{"formula": "Nb4TaC4", "sg": "I4/m", "xc": "r2SCAN-L", "calculated VBM–CBM gap [eV]": 0.0}
{"formula": "barium sodium phosphide (BaNa6P)", "sg": "#166", "xc": "r2SCAN", "volume per atom [Å3/atom]": 41}
{"formula": "Mo-Fe compound Mo3Fe", "sg": "#223", "case": "lattice parameters set to V3Fe values", "xc": "PBEsol", "DOS spin polarization near EF [%]": 12.93, "shear modulus (VRH average) [GPa]": 178.0, "E_Hill [GPa]": 476.4, "elastic constant C11 [GPa]": 868.9, "elastic constant C12 [GPa]": 303.1, "elastic constant C44 [GPa]": 129.3}
{"formula": "tantalum zirconium carbide (TaZr2C)", "sg": "#65", "xc": "PBEsol", "electronic density of states near the Fermi level (within about 0.2 eV) [states/eV per atom]": 0.570, "average vF [10⁵ m/s]": 3.674}
{"formula": "nickel cobalt hafnium oxide (NiCo2HfO6)", "sg": "#146", "case": "+1.6% (0001) biaxial strain", "xc": "HSE06", "maximum spin magnetic moment on a single atom [μB]": 1.724}
{"formula": "Hf3PtS2Se6", "sg": "#10", "xc": "rev-vdW-DF2", "calculated VBM–CBM gap [eV]": 0.2}
{"formula": "uranium thallium selenide (U2TlSe6)", "sg": "#71", "case": "+3.6% (001) biaxial strain", "xc": "r2SCAN", "remark": "doubtful", "E(ε) − E(0) [meV/atom]": 19.24, "mean biaxial stress (tension positive) [GPa]": 2.832}
{"formula": "TiWO5", "sg": "Amm2", "case": "-3% biaxial strain in the (010) plane, other dimensions held", "xc": "PBEsol", "calculated VBM–CBM gap [eV]": 0.0}
{"formula": "Co-Pt-Cu compound Co3Pt4Cu", "sg": "#123", "xc": "PBEsol", "ΔHf [eV per atom]": -0.1}
{"formula": "Ga3BN3P", "sg": "Cm", "case": "at 9 GPa", "xc": "HSE06", "remark": "doubtful", "calculated VBM–CBM gap [eV]": 0.5}
{"formula": "TiIr", "sg": "Pm-3m", "case": "at 8 GPa", "xc": "AM05", "electronic density of states near the Fermi level (within about 0.2 eV) [states/eV per atom]": 1.659}
{"formula": "C16H24F4CuN2", "sg": "#5", "xc": "LDA", "remark": "doubtful: it includes the strain energy of another functional's geometry", "ΔHf [eV per atom]": -0.5}
{"formula": "Ta-Nb-Ni-Al compound TaNb2Ni2Al7", "sg": "#8", "case": "under 16 GPa pressure", "xc": "r2SCAN", "electronic density of states near the Fermi level (within about 0.4 eV) [states/eV per atom]": 0.517}
{"formula": "silver ruthenium nickel carbide (AgRuNi2C)", "sg": "#123", "case": "lattice parameters set to MgRuNi2C values", "xc": "r2SCAN", "elastic constant C33 [GPa]": 507.9, "elastic constant C44 [GPa]": 68.84, "maximum spin magnetic moment on a single atom [μB]": 0.000, "ν (Hill average)": 0.333, "longitudinal wave speed cL in a polycrystal [km/s]": 6.137, "shear sound speed (polycrystalline) [km/s]": 3.070}
{"formula": "Y3PSb2", "sg": "#164", "case": "+0.75% (0001) biaxial strain", "xc": "HSE06", "calculated VBM–CBM gap [eV]": 0.0}
{"formula": "Ti2Ag2CoCuAl2", "sg": "#115", "xc": "PBEsol+DMFT", "max. long-lived d moment (PM state) [μB]": 0.473, "maximum instantaneous local moment of a d shell [μB]": 1.655, "quasiparticle mass renormalization": 1.447}
{"formula": "Sn4Si7C", "sg": "Pm", "case": "+1% biaxial strain in the (010) plane", "xc": "r2SCAN", "lattice parameter along the a axis [Å]": 7.040, "cell length b [Å]": 3.951, "c-axis length [Å]": 9.798, "ρ_calc [g/cm³]": 4.165, "average nearest-neighbor distance [Å]": 2.332, "smallest first-neighbour distance of carbon [Å]": 1.930}
{"formula": "LaSc3Co4Ge2Si2", "sg": "#107", "case": "-2% (001) biaxial strain", "xc": "SevenNet-0 (machine-learned potential)", "E(ε) − E(0) [meV/atom]": 5.155, "mean biaxial stress (tension positive) [GPa]": -2.407}
{"formula": "Au2InSn", "sg": "R3m", "xc": "optB88-vdW", "remark": "doubtful: it includes the strain energy of another functional's geometry", "ΔHf [eV per atom]": 0.0}
{"formula": "silver tin telluride (Ag2SnTe3)", "sg": "#36", "xc": "PET-MAD-S 1.6 (machine-learned potential)", "volume per atom [Å3/atom]": 34}
{"formula": "Hf-Pd-In compound HfPd2In", "sg": "#123", "xc": "r2SCAN+SOC", "volume per atom [Å3/atom]": 18}
{"formula": "Ti-Ta-Al compound Ti6TaAl5", "sg": "#10", "xc": "AM05", "remark": "doubtful: it includes the strain energy of another functional's geometry", "ΔHf [eV per atom]": -0.3}
{"formula": "ScPd6Sb", "sg": "P4/mmm", "xc": "SevenNet-l3i5 (machine-learned potential)", "remark": "without LO-TO splitting", "maximum zone-center phonon frequency (no LO-TO splitting) [cm^-1]": 222}
{"formula": "Na4MgSi2Se6", "sg": "#5", "xc": "HSE06", "smallest first-neighbour distance of silicon [Å]": 2.266, "d_max from Si to its first coordination shell [Å]": 2.319}
{"formula": "magnesium zirconium fluoride (MgZrF6)", "sg": "#123", "xc": "OFR2", "ΔHf [eV per atom]": -3.4}
{"formula": "nickel titanium oxide (NiTiO3)", "sg": "#146", "xc": "SevenNet-0 (machine-learned potential)", "Debye temperature from elastic wave velocities [K]": 520.1}
{"formula": "Cu-Zn compound Cu4Zn3", "sg": "#139", "xc": "PBEsol", "electronic density of states near the Fermi level (within about 0.2 eV) [states/eV per atom]": 0.277}
{"formula": "InAlO3", "sg": "R3c", "case": "-1% biaxial strain in the (0001) plane", "xc": "PBEsol", "me* [m_e]": 0.29}
{"formula": "Hf4WSe5Te5", "sg": "#156", "xc": "r2SCAN-L", "remark": "doubtful: the average over energy may be far from the value at the Fermi level itself, and can even change the other way", "electronic density of states near the Fermi level (within about 0.4 eV) [states/eV per atom]": 0.306}
{"formula": "nickel iron gallium nitride (Ni2FeGaN)", "sg": "#123", "xc": "HSE06", "elastic constant C13 [GPa]": 81.60, "elastic constant C33 [GPa]": 349.2, "elastic constant C44 [GPa]": 61.79, "maximum spin magnetic moment on a single atom [μB]": 2.756, "ν (Hill average)": 0.290, "longitudinal wave speed cL in a polycrystal [km/s]": 5.865}
{"formula": "cesium sodium manganese hydride (Cs2NaMnH6)", "sg": "#164", "case": "-1.5% (0001) biaxial strain", "xc": "HSE06", "remark": "doubtful: the k-points may have missed a band edge, or a crossing of bands", "calculated VBM–CBM gap [eV]": 2.7}
{"formula": "Ta-Mn-Ni-Rh compound TaMnNi5Rh", "sg": "#47", "case": "-1.6% uniaxial strain parallel to [010]", "xc": "vdW-DF-C09", "electronic density of states near the Fermi level (within about 0.2 eV) [states/eV per atom]": 0.815, "DOS spin polarization near EF [%]": 2.99, "maximum spin magnetic moment on a single atom [μB]": 3.265}